hybrid DFT (HSE06) predicts that a (100) slab of ZrO<sub>2</sub> (zirconium(IV) oxide) in P4<sub>2</sub>/nmc, #137 (16.3 Å film) has an ionization energy of 6.7 eV.
DFT-PBEsol gives the rhombohedral elemental bismuth(0001) surface in R-3m, #166 (3.9 Å film) an ionization energy of 4.7 eV.
HSEsol gives a nanosheet of BiSbSeTe<sub>2</sub> (remark: doubtful) an ionization energy of 6.0 eV.
r²SCAN+rVV10 gives a nanosheet of NiClI in R3m, #160 (2 layers) (remark: doubtful) an ionization energy of 4.5 eV.
HSE06@PBE gives a sheet of SnGeSe2 in Pmc21 (3 layers) (remark: doubtful) an ionization energy of 5.0 eV.
HSE06@PBE gives the (001) surface of CaWO4 in I41/a (5.8 Å film) an ionization energy of 8.8 eV.
DFT-PBE gives the cubic strontium difluoride(111) surface in Fm-3m, #225 (16.9 Å film) an ionization energy of 7.7 eV. As measured, SrF2 (Fm-3m) has an ionisation energy of 10.96 eV (printed as work function, Fermi energy plus half the gap).
PBE0@PBE gives the cubic gallium monoarsenide(110) surface (12.2 Å film) an ionization energy of 5.6 eV. As measured, it has an ionisation energy of 5.56 eV (single crystal, (110) face, cleaved surface, photoelectric yield).
WC gives a (001) slab of YNbO<sub>4</sub> (yttrium orthoniobate) in P2/c, #13 (7.9 Å film) an ionization energy of 7.2 eV.
HSE06@PBE gives a nanosheet of Hg<sub>3</sub>AsSe<sub>3</sub>SI in P6<sub>3</sub>mc, #186 (3 layers) (remark: doubtful) an ionization energy of 5.3 eV.
DFT (LDA) gives a (001) slab of galena (lead monosulfide) in Fm-3m, #225 (14.8 Å film) an ionization energy of 4.5 eV. In experiments on PbS (Fm-3m), the ionisation energy is 5 eV (photoemission threshold).
DFT (r2SCAN) gives the Sm<sub>2</sub>O<sub>2</sub>Te(101) surface in I4/mmm, #139 (3.8 Å film) an ionization energy of 3.7 eV.
vdW-DF-C09 gives a sheet of Pb3SnO4 in Pm (2 layers) (remark: doubtful) an ionization energy of 4.8 eV.
PW91 predicts that the antifluorite dilithium oxide(110) surface (11.5 Å film) has an ionization energy of 4.9 eV.
DFT-PBEsol predicts that the SnSi<sub>2</sub>(101) surface in I4<sub>1</sub>/amd, #141 (8.0 Å film, hydrogen-capped) has an ionization energy of 4.4 eV.
DFT-PBEsol predicts that the Al<sub>2</sub>B<sub>2</sub>As<sub>3</sub>Sb(010) surface in Cm, #8 (9.3 Å film) has an ionization energy of 4.9 eV.